With HSE06 on r²SCAN geometries, we obtain for an O atom (bonded to 1 In, 1 Ga and 1 Zn; 2.75 Å from the defect) at interstitial H (charge -1; as H on metal; nearest metals Ga at 1.6 Å, Ga at 2.2 Å, In at 2.2 Å, Ga at 2.8 Å and Zn at 3.0 Å) in amorphous InGaZnO4 cooled from the melt at 270 K/ps (remark: such values missed their lab check; a learned potential made the glass; usually not the lowest form at this charge; the sign means little, as η is near 1) a quadrupole coupling C_Q of ¹⁷O of 4.98 MHz.